First-principles data

## RuCoNi2(11-20) (P-6m2), slab thickness = 3.8 Å
DFT (r2SCAN) results
mean density of states in a window of roughly ±0.2 eV centred on EF: 1.026 states/eV per atom
DOS spin polarization near EF: -40.22 %
largest on-site spin moment: 2.180 Bohr magnetons